Computed values

We ran RPBE//rev-vdW-DF2 on the reaction Ru(C6H6)(chd)* + O* → Ru(cyclo[CH2CHCHCHCHCH])(C6H6)* + OH* on Ru(10-15) (chd: 1,3-cyclohexadiene) and found that its activation barrier from the separately adsorbed reactants is 1.65 eV.
When the reaction Mo(C6H6)(CO)3* + O* → Mo(cyclo[CCHCHCHCHCH])(CO)3* + OH* on Mo(110) is calculated with r²SCAN+rVV10//rev-vdW-DF2 (remark: the same calculation in rev-vdW-DF2 missed its lab check), the activation barrier from the separately adsorbed reactants is 2.56 eV.
We ran optB88-vdW//rev-vdW-DF2 on AlH3Br* + ScBr2* -> AlH2Br* + ScHBr2* on Al/Sc-terminated Al3Sc (111) (remark: the same calculation in rev-vdW-DF2 missed its lab check; a lower minimum lies just before the saddle; further bonds break past the saddle) and found that its activation barrier from the separately adsorbed reactants is 0.00 eV.
When the reaction RhCl* + H* → Rh* + HCl* on Si-terminated MnP-type RhSi(011) (axes b < a < c) is calculated with RPBE//rev-vdW-DF2, the activation barrier from the separately adsorbed reactants is 1.24 eV.
When the *Al(N(CH3)2)3 + *TiCl4 → *Al(N(CH3)2)3Cl + *TiCl3 step over the Al-terminated γ-TiAl (110) facet is calculated with r²SCAN+rVV10//rev-vdW-DF2 (remark: the same calculation in rev-vdW-DF2 missed its lab check; the slab's lower magnetic state isn't used), the activation barrier from the separately adsorbed reactants is 1.18 eV.
We ran optB88-vdW//rev-vdW-DF2 on the reaction Rh(C2H4)2(Cp)* + O* → Rh(C2H4)2* + cyclo[CH(O)CHCHCHCH]* on Rh(111) (remark: the same calculation in rev-vdW-DF2 missed its lab check; the barrier may be too low, as DFT didn't follow the whole path; a lower minimum lies just before the saddle; only an estimate, as no saddle converged) and found that its activation barrier from the separately adsorbed reactants is 0.81 eV.
We ran optB88-vdW//rev-vdW-DF2 on the reaction NH* + O* → OH* + N* on Mo/Si-terminated tetragonal MoSi2(110) (remark: the same calculation in rev-vdW-DF2 missed its lab check) and found that its activation barrier from the separately adsorbed reactants is 1.21 eV.
When the Langmuir–Hinshelwood step H2* + Cl* → HCl* + H* on Al/Rh-terminated RhAl(110) is calculated with r²SCAN+rVV10//rev-vdW-DF2 (remark: the same calculation in rev-vdW-DF2 missed its lab check), the activation barrier from the separately adsorbed reactants is 1.51 eV.
We ran rev-vdW-DF2 on the elementary step HCOOH* + O* → HCOO* + OH* on W(110) (remark: this method missed its lab check) and found that its activation barrier from the separately adsorbed reactants is 0.41 eV.
When the surface step Ir(CH2CHCH2)* + O* → Ir* + CH2CH(CH2)O* on the Ir(111) surface is calculated with rev-vdW-DF2 (remark: this method missed its lab check; the saddle is only one stage's, and another may be higher; DFT didn't follow the whole path), the activation barrier from the separately adsorbed reactants is 1.69 eV.
When the reaction Pt(MeCp)(CH3)3* + O* → Pt(MeCp)(CH2)(CH3)2* + OH* on Pt(111) is calculated with optB88-vdW//rev-vdW-DF2 (remark: the same calculation in rev-vdW-DF2 missed its lab check), the activation barrier from the separately adsorbed reactants is 1.30 eV.
We ran r²SCAN+rVV10//rev-vdW-DF2 on adsorbed RuHCl(CO)3 + adsorbed H → adsorbed RuCl(CO)3 + adsorbed H2 on Al-terminated RuAl(100) (remark: the same calculation in rev-vdW-DF2 missed its lab check) and found that its activation barrier from the separately adsorbed reactants is 0.98 eV.
When the conversion of Mo(NH2)Cl4* and H* to Mo(NH2)Cl3* and HCl* on the mixed Mo–N termination of β-Mo2N(001) is calculated with RPBE//rev-vdW-DF2 (remark: only an estimate, as no saddle converged), the activation barrier from the separately adsorbed reactants is 1.67 eV.
When the reaction Cu(hfac)* + O* → Cu* + CF3C(O)2CHC(CF3)O* on Cu(111) (hfac: hexafluoroacetylacetonate) is calculated with r²SCAN+rVV10//rev-vdW-DF2 (remark: the same calculation in rev-vdW-DF2 missed its lab check; the saddle is only one stage's, and another may be higher; DFT didn't follow the whole path), the activation barrier from the separately adsorbed reactants is 0.43 eV.
When the reaction AlH3F* + TaF4* → TaHF4* + AlH2F* on the Al-terminated Al3Ta(110) surface is calculated with RPBE//rev-vdW-DF2 (remark: the saddle is mainly another motion than the bond's breaking), the activation barrier from the separately adsorbed reactants is 0.30 eV.
When adsorbed NbCl5 + adsorbed H → adsorbed NbCl4 + adsorbed HCl on Si-terminated NbSi2(10-12) is calculated with r²SCAN+rVV10//rev-vdW-DF2 (remark: the same calculation in rev-vdW-DF2 missed its lab check; a lower path, on which other bonds change too, may exist), the activation barrier from the separately adsorbed reactants is 2.29 eV.
When Co(tmeda)Cl2* + AlH2* → Co(tmeda)Cl* + AlH2Cl* on the Al/Co-terminated CoAl(110) surface (tmeda: tetramethylethylenediamine) is calculated with RPBE//rev-vdW-DF2 (remark: may include the slab's own magnetism; only an estimate, as no saddle converged; further bonds break past the saddle), the activation barrier from the separately adsorbed reactants is 0.74 eV.
We ran RPBE//rev-vdW-DF2 on the elementary step CH3NC(CH3)NCH2* + O* → CH3NC(CH3)NCH* + OH* on Ni(111) and found that its activation barrier from the separately adsorbed reactants is 1.31 eV.
We ran r²SCAN+rVV10//rev-vdW-DF2 on the reaction Al(N(CH3)2)3* + TiF4* → Al(N(CH3)2)3F* + TiF3* on Al-terminated Al3Ti(110) (remark: the same calculation in rev-vdW-DF2 missed its lab check; only an estimate, as no saddle converged) and found that its activation barrier from the separately adsorbed reactants is 1.48 eV.
When the reaction Ti(NH)F* + H* → Ti(NH)* + HF* on N/Ti-terminated TiN(100) is calculated with optB88-vdW//rev-vdW-DF2 (remark: the same calculation in rev-vdW-DF2 missed its lab check; freeing the products takes more than this barrier; a reactant or product has no intact minimum), the activation barrier from the separately adsorbed reactants is 2.43 eV.
We ran RPBE//rev-vdW-DF2 on the reaction Ni(tmeda)Cl2* + AlCl2* → Ni(tmeda)Cl* + AlCl3* on Al/Ni-terminated NiAl(110) (tmeda: tetramethylethylenediamine) (remark: the saddle is only one stage's, and another may be higher; a lower minimum lies just before the saddle; DFT didn't follow the whole path) and found that its activation barrier from the separately adsorbed reactants is 0.30 eV.